amorphous Ga2O3, O atom (neighbours Ga at 1.82 Å (which has 4 O), Ga at 1.92 Å (5 O), Ga at 1.98 Å (4 O); 2.71 Å from the defect) at an O vacancy holding one H (charge +1; as H on metal; the missing O was bonded to 3 Ga; nearest metals Ga at 1.8 Å, Ga at 2.0 Å, Ga at 2.9 Å, Ga at 3.0 Å and Ga at 3.4 Å)
functional: LAK ΔSCF on r²SCAN geometries
remark: not checked against measurements; a learned potential made the glass; without the cell's charged background, about 0.2 eV higher per unit of positive charge
O 1s core-level binding energy shift relative to the O average in the defect-free film: 0.12 eV

gaseous La(SH)2⁺, singlet, cation of: bis(sulfanyl)lanthanum
functional: ωB97X-D3(BJ)
La(center)–S(ligand) distance: 2.577 angstrom
∠S–La–S: 109 deg

amorphous mixed oxide of indium, gallium and zinc in the atomic proportions 1:3:6, O atom (bonded to 1 In and 3 Zn; 3.06 Å from the defect) at interstitial H (charge -1; as a hydroxyl; nearest metals Zn at 2.5 Å, Zn at 2.6 Å, Zn at 2.7 Å, Ga at 2.8 Å and Ga at 2.8 Å)
functional: LAK on r²SCAN geometries
remark: such values missed their lab check; a learned potential made the glass; metals trap two of the electrons, and in HSE06 such forms are almost never as stable as charge +1
¹⁷O C_Q: -1.66 MHz

diamond cubic Si (Fd-3m, #227), Hf(Si) defect
functional: hybrid DFT (HSE06)
shortest Hf–Si bond length, q = +2: 2.60 angstrom
off-centre displacement of the Hf atom at charge +2: 0.87 angstrom
shortest Hf–Si bond length, q = +1: 2.56 angstrom
off-centre displacement of the Hf atom at charge +1: 0.82 angstrom
shortest Hf–Si bond length, q = 0: 2.52 angstrom
off-centre displacement of the Hf atom at charge 0: 0.87 angstrom

perovskite-structured SrZrO3, (110) film, -2% biaxial epitaxial strain, Pnma
functional: HSE06 on r²SCAN+rVV10 geometries
remark: not checked against measurements
calculated VBM–CBM gap: 5.48 eV

aqueous [Au(SO3)2]³⁻, linear, singlet, ligand bound by 2 S; ligand, in any protonation state: sulfite
functional: ωB97M-V/SMD//B3LYP-D4 with no outer waters
Wiberg bond order of the Au–S bond to the ligand: 0.41

(101)-oriented α-cristobalite SiO2 with a single-silanol surface concentration of 4.9 × 10¹⁴ cm⁻², surface O atom (bonded to H and Si, and to B of the adsorbate; donating an H bond to O; level with the adsorbate-free surface's top heavy atom) beside intact adsorbed BH3, 0.61 nm⁻² coverage
functional: r²SCAN on r²SCAN+rVV10 geometries
Bader charge on O in the ground state: -1.51 e
Q_Bader of O (final state, incl. core-hole charge): -0.95 e

bare Ru(0001), surface Ru atom (bonded to 9 Ru, and to Cl of the adsorbate; level with the adsorbate-free surface's top heavy atom; one of 8 alike) beside reacted MoOCl4 (split into ClMoO (on Ru) and 3 × Cl (on Ru)), coverage 0.99 per nm²
functional: RPBE ΔSCF on r²SCAN+rVV10 geometries
remark: its lab check passed, but had no case like this; other products may be lower
binding energy E_b of the ruthenium 3d5/2 level with respect to the Fermi energy after calibration to one experimental line: 279.70 eV
Ru 3d5/2 chemical shift referenced to the substrate's own Ru 3d5/2 line: -0.29 eV

indium-doped wurtzite GaN (50% of cation sites), single-domain, fully relaxed Ga24In24N48 supercell, one special quasi-random structure
functional: DFT-PBEsol
remark: not checked against measurements; the gap is narrow, which makes responses unsure
elastic tensor component C11: 265 GPa
elastic tensor component C12: 116 GPa
elastic tensor component C13: 93 GPa
elastic tensor component C33: 284 GPa
elastic tensor component C44: 65 GPa

LaRhSn (P-62m, #189), r2SCAN-relaxed structure
functional: LAK + Boltzmann transport with a constant relaxation time
remark: the same calculation in r2SCAN missed its lab check on Hall coefficients for a constant mean free path
ordinary Hall coefficient R_0 at 295 K in a weak field parallel to a (negative for electron-like carriers): -1.27 ×10⁻¹⁰ m³/C
ordinary Hall coefficient R_0 in the low-field limit (T = 295 K, H ∥ c, negative for electrons): 7.59 ×10⁻¹⁰ m³/C
low-field ordinary Hall constant at 295 K, averaged over field directions (positive if hole-like): 1.69 ×10⁻¹⁰ m³/C

a-HfO2/a-SiO2 MIM structure (TiN(001) electrodes, added O dose of 1.7 × 10¹⁴ atoms/cm²), model's 39 Ti atoms bonded to six N in the electrode in a stack
functional: PBEsol on r²SCAN geometries
remark: atoms' shifts narrowly missed their lab check; one small model of the interface
mean initial-state Ti 2p binding energy shift relative to the electrode-interior average: -0.04 eV
minimum initial-state contribution to the Ti 2p binding-energy shift, measured from the mean line inside the electrode: -0.22 eV
highest Ti 2p binding energy shift in the initial-state approximation, relative to the average binding energy in the electrode interior: 0.12 eV

cubic BN, Na(i) defect
functional: DD-RSH-CAM
shortest Na–B bond length, q = 0: 1.79 angstrom

*HCOOH → *COOH + *H on Mo(110) predosed with fluorine to 10.7 atoms nm⁻², cell cross-section 1.12 nm^2
functional: optB88-vdW//rev-vdW-DF2
remark: the same calculation in rev-vdW-DF2 missed its lab check on clean surfaces' barriers; the layer rearranges into a higher form than its reference, and a lower one may exist; the layer has a lower arrangement that the search missed; the barrier may be too high, as the path starts above the reactants' lowest state
energy barrier for the surface reaction from the adsorbed initial state: 0.51 eV
reverse reaction barrier with respect to separately adsorbed products: 1.03 eV

gas-phase reaction SnEt4 + HF → SnEt3F + C2H6
functional: ωB97M-V//PBE0-D3(BJ)
remark: not checked against measurements; the barrier from the reactants' complex may be much higher
one-step enthalpic barrier at 298 K, measured from the isolated reactants: 80.0 kJ/mol
Gibbs free energy of activation at 298 K and 1 bar (one step, relative to separated reactants): 122 kJ/mol
Gibbs free energy of activation at 500 K and 1 bar (one step, relative to separated reactants): 150 kJ/mol
Gibbs free energy of activation at 700 K and 1 bar (one step, relative to separated reactants): 178 kJ/mol

an isolated pair of neutral Zn and Se atoms, lowest electronic state found
functional: scalar-relativistic r²SCAN
HOMO eigenvalue at an interatomic distance of 1.2 Å: -7.20 eV
HOMO eigenvalue at an interatomic distance of 1.3 Å: -6.92 eV
HOMO eigenvalue at an interatomic distance of 1.4 Å: -6.68 eV
HOMO eigenvalue at an interatomic distance of 1.5 Å: -6.48 eV
HOMO eigenvalue at an interatomic distance of 1.6 Å: -6.30 eV
HOMO eigenvalue at an interatomic distance of 1.8 Å: -5.99 eV

amorphous In-Ga-Zn oxide (In:Ga:Zn = 1:4:1), O atom (bonded to 1 In and 2 Ga; 3.65 Å from the defect) at interstitial H (charge +1; as a hydroxyl; nearest metals Ga at 2.5 Å, In at 2.7 Å, Ga at 2.8 Å, In at 3.1 Å and Ga at 3.2 Å)
functional: DFT (r2SCAN)
remark: not checked against measurements; a learned potential made the glass; without the cell's charged background, about 0.2 eV higher per unit of positive charge; with the core hole its sign may differ
O 1s binding energy shift without final-state effects, relative to the O average in the defect-free film: -0.37 eV
initial-state ΔBE(O 1s) vs. the same atom without the defect: -0.04 eV

short-circuited Pd/o-Hf0.5Zr0.5O2/Pd heterostructure (polar Pca2_1 phase, all layers (111)-oriented), film thickness 6 cation planes, ordered cation arrangement, misfit strain taken up by fcc Pd, sharp interfaces, no domain walls, P measured from cubic fluorite and directed away from the interface at plane 1
functional: r²SCAN+rVV10
remark: not checked against measurements
Fermi-level density of states of cation layer 1: 0.033 per eV per cation
Fermi-level density of states of cation layer 2: 0.0021 per eV per cation
Fermi-level density of states of cation layer 3: 0.00011 per eV per cation
Fermi-level density of states of cation layer 4: 0.00015 per eV per cation
Fermi-level density of states of cation layer 5: 0.0025 per eV per cation
Fermi-level density of states of cation layer 6: 0.034 per eV per cation

amorphous InGaZnO4 generated with a cooling rate of 3 K/ps, O atom (bonded to 1 In, 1 Ga and 2 Zn; to 1 In and 2 Zn without the defect; 3.60 Å from the defect) at interstitial H (charge +1; as a hydroxyl; nearest metals Ga at 2.3 Å, Ga at 2.7 Å, In at 2.8 Å, Zn at 2.9 Å and In at 3.0 Å)
functional: HSE06 on r²SCAN geometries
remark: such values missed their lab check; a learned potential made the glass; includes a lasting rearrangement of the glass
¹⁷O C_Q: 2.34 MHz

AlN(0001) with 0.75 ML NH2 + 0.25 ML NH3 on the surface Al atoms, reaction N-H* + Ru(EtCp)(NC4H4) → N-Ru(EtCp)* + pyrrole (Ru(EtCp)(NC4H4) = (ethylcyclopentadienyl)(pyrrolyl)ruthenium), 1.00 nm² supercell, gas pressure 10 Pa
functional: transition-state theory on HSE06-D3(BJ)//r²SCAN+rVV10
remark: not checked against measurements; other bonds change too; the polar slab has an unscreened field
Arrhenius activation energy for desorption of the gaseous product at 250 °C: 0.47 eV
common logarithm of k_des in s⁻¹ for the volatile product at 250 °C: 11.3

amorphous Si3N4 with 4.3 NH2 and 4.3 NH per nm², pyrrole adsorbed, 1.16 nm² cell
functional: transition-state theory on r²SCAN+rVV10
remark: not checked against measurements; one patch of a glass that a learned potential made; the slab has a lower form
E_a(molecular desorption, 250 °C) in the Arrhenius rate law: 0.69 eV
base-10 logarithm of the Arrhenius A factor for non-dissociative desorption in s⁻¹ at 250 °C: 16.2
log10[k_des,mol (s⁻¹)] at 150 °C: 8.0
log10[k_des,mol (s⁻¹)] at 250 °C: 9.6
log10[k_des,mol (s⁻¹)] at 350 °C: 10.6
log10[k_des,mol (s⁻¹)] at 450 °C: 11.3

Ir(111), with a quarter layer of O in fcc hollows (2×2), O atom (bonded to 2 O) of intact adsorbed O3, coverage 0.98 per nm²
functional: RPBE ΔSCF on r²SCAN+rVV10 geometries
remark: at best metastable, as a reacted form is lower
binding energy E_b of the oxygen 1s level with respect to the Fermi energy after calibration to one experimental line: 532.65 eV

the reaction Co(CO)4(g) + SiH3CH3(g) → CoSi(s) + 4 CO(g) + 3/2 H2(g) + CH3(g)
functional: optB88-vdW//rev-vdW-DF2
remark: this method missed its lab check, putting depositions too far uphill
ΔE_rxn (electronic): 3.33 eV
reaction free energy at 200 °C with each gas at 1 bar: 0.27 eV
reaction free energy at 300 °C with each gas at 1 bar: -0.29 eV
reaction free energy at 400 °C with each gas at 1 bar: -0.85 eV

vacuum-separated Hf0.5Zr0.5O2 (111) slab containing 5 cation layers and constructed from the monoclinic structure (space group P21/c), Hf/Zr alternating plane by plane, after adsorption of 6 H2O per side per 49 Å² cell
functional: one-shot HSE06 on r²SCAN+rVV10 orbitals and geometries
remark: not checked against measurements; some molecules are loosely bound and turn easily; sensitive to the arrangement of H; the k-mesh can miss a band edge
depth of the bulk conduction band minimum below the higher of the two surface vacuum levels: 1.42 eV
χ (bulk CBM, lower-E_vac side): 1.38 eV

amorphous In-Zn oxide (In:Zn = 1:3), O atom (neighbours Zn at 1.96 Å (which has 4 O), Zn at 2.05 Å (4 O), In at 2.07 Å (5 O), Zn at 2.36 Å (5 O), Zn at 2.44 Å (5 O)), defect-free, quenched sample 2, 1 eV broadening, energy scale calibrated to ZnO's measured peak
functional: r²SCAN with half a core hole
remark: such values missed their lab check; a learned potential made the glass
O K-edge onset energy (σ = 0.25 Mb): 531.45 eV
center of mass of the O K-edge XAS spectrum between 528 and 548 eV: 538.47 eV
O K-edge XANES peak energy (peak 1 of 4): 533.5 eV
energy of the 2nd of 4 maxima in the oxygen K-edge X-ray absorption spectrum: 538.5 eV
energy of the 3rd of 4 absorption maxima at the oxygen K edge: 544.4 eV
X-ray absorption peak energy E_p (O K edge, 4th of 4 peaks): 546.0 eV

amorphous mixed oxide of indium, gallium and zinc in the atomic proportions 2:1:2, O atom (bonded to 2 In, 1 Ga and 1 Zn; 3.12 Å from the defect) at interstitial H (charge +1; as a hydroxyl; nearest metals In at 2.5 Å, Ga at 2.7 Å, In at 2.7 Å, In at 2.9 Å and Ga at 2.9 Å)
functional: DFT (r2SCAN)
remark: such values missed their lab check; a learned potential made the glass
¹⁷O C_Q: 0.94 MHz
EFG asymmetry parameter η: 0.62

amorphous HfO2 with 6.7×10¹⁴ OH/cm², reaction Hf(NMe2)4 → HfC8H24N4(H)* (in which the surface's O-H bond parts, with what it took from the surface in brackets; Hf(NMe2)4 = tetrakis(dimethylamido)hafnium) at a full inhibitor layer of chlorotrimethylsilane (bound by SiMe3Cl + H* → SiC3H9* + HCl; 2.5 per nm²), less one molecule per cell,, simulation cell cross-section 1.19 nm²
functional: optB88-vdW//r²SCAN+rVV10
remark: not checked against measurements; one patch of a glass that a learned potential made
transition-state energy referenced to the reactants at infinite separation: -1.14 eV
barrier height measured from the adsorbed state: 0.23 eV
change in transition-state energy due to the inhibitor (inhibited − uninhibited, most favorable site on each): 1.14 eV

gaseous Nb(OEt)2⁻, triplet, anion of: diethoxoniobium
functional: ωB97X-D3(BJ)
Hirshfeld charge q(Nb): -0.22 e
Hirshfeld charge on each ethoxo ligand: -0.39 e
Hirshfeld spin population on the Nb atom: 2.02
Hirshfeld spin population on each ethoxo ligand: -0.01

gaseous RuI(CO)⁺, triplet, cation of: carbonyliodoruthenium
functional: B2GP-PLYP-D3(BJ)//ωB97X-D3(BJ)
electronic energy difference E(quintet) − E(triplet): 0.46 eV

amorphous mixed oxide of indium, gallium and zinc in the atomic proportions 4:2:3, random atom, defects: none
functional: r²SCAN ΔSCF
remark: not checked against measurements; a learned potential made the glass
mean core-level binding-energy shift ΔE_B of O 1s (4 sites bonded to 2 In and 1 Zn, zero at the O average of the defect-free film): -0.18 eV
mean core-level binding-energy shift ΔE_B of O 1s (3 sites bonded to 2 In and 2 Zn, zero at the O average of the defect-free film): -0.38 eV
mean core-level binding-energy shift ΔE_B of O 1s (5 sites bonded to 3 In and 1 Zn, zero at the O average of the defect-free film): -0.16 eV
mean core-level binding-energy shift ΔE_B of O 1s (7 sites bonded to 1 In and 2 Ga, zero at the O average of the defect-free film): 0.09 eV
average O 1s binding energy shift of the 9 O atoms coordinated by 1 In, 1 Ga and 1 Zn, with respect to the O average in the defect-free film: -0.01 eV
mean Zn 2p core-level binding-energy shift over 12 sites (relative to the Zn mean in the defect-free film): 0.13 eV

B4 ZnO, diffusion of Zn-site Ti via Zn vacancies, path: the lowest for long-range travel within one plane, charge 0
functional: DFT-PBEsol
remark: not checked against measurements
migration energy barrier: 1.37 eV

the aqueous oxidation of the Ge-Si bond of GeH3-SiH3 (a cluster model of SiGe) by peracetic acid, 3 further explicit waters, etchant at 1 mol/L, one-step oxidation
functional: B3LYP-D4/C-PCM
remark: this method missed its lab check; ωB97M-V's barriers for Ge and SiGe are far above those from measured etch rates
ΔG(lower → upper point) at T = 25 °C using the barrier-determining pair from ωB97M-V: 102.9 kJ/mol

Al6Re (Cmcm)
functional: r²SCAN+SOC + Boltzmann transport
remark: the same calculation in r2SCAN missed its lab check
electron-phonon resistivity at 673 K along [100]: 188 uOhm cm
phonon-limited electrical resistivity along b at 673 K: 101 uOhm cm
electron-phonon resistivity at 673 K along [001]: 112 uOhm cm
average electrical resistivity over crystal directions at 673 K, phonon scattering only: 124 uOhm cm